Computed values

| Formula | Symmetry | Functional | Remark | Mixing enthalpy (reference states: Ag and Fe, both in space group Fm-3m) [meV/atom] |
|---|---|---|---|---|
| Fe₃Ag | Pm-3m | r2SCAN | doubtful: it includes the strain energy of another functional's geometry | -228.2 |